Calculated properties

Nb3Se5Cl7 (P21/m) / r²SCAN+rVV10 shifted to the HSE06 gap / calculated onset–gap separation (E$_{onset}$ − E$_{gap}$): 0.44 eV / photon energy at which the direct absorption coefficient reaches 10 μm⁻¹: 3.14 eV / α$_{dir}$(589 nm): 0.015 per μm / ideal solar cell efficiency η (thickness L = 0.5 μm, direct absorption): 10.8 %
Rb2Ag2NpSe4 (C2/m) / r²SCAN+rVV10 shifted to the HSE06 gap / calculated onset–gap separation (E$_{onset}$ − E$_{gap}$): 0.30 eV / photon energy at which the direct absorption coefficient reaches 10 μm⁻¹: 2.31 eV / α$_{dir}$(589 nm): 4.6 per μm / ideal solar cell efficiency η (thickness L = 0.5 μm, direct absorption): 23.8 %